Crystal & Method & Computed minimum direct band gap [eV] \\
\hline
orthorhombic BaZn$_{2}$As$_{2}$ & HSE06 & 0.84 \\